Calculated properties

Cs$_3$TlLa$_4$Ta$_4$WO$_{21}$ (Pm) was studied in GGA-PBEsol, where its magnetic moment equals 0.00 μ_B/atom.